At the DFT-PBEsol level, ordered GdCoSi₁.₅Ge₁.₅ in C2 shows a mean shortest distance from Si to any other atom of 2.190 Å and a mean shortest distance from Ge to any other atom of 2.304 Å. According to DFT-r2SCAN, SnSiGe₅C in Pm has a mean shortest distance from Si to any other atom of 2.365 Å and a mean shortest distance from Ge to any other atom of 2.205 Å. At the DFT-r2SCAN level, Sn3Si4C3 in Cm shows a mean shortest distance from Si to any other atom of 1.998 Å.